- Zr2Ti2IrCu [P4/mmm]: PET-MAD-S 1.6 (machine-learned potential) atomic volume 17 A^3/atom
- ZrW2TiC4 [C2/m], under biaxial strain of +1.6% in the (001) plane: r²SCAN atomic volume 11 A^3/atom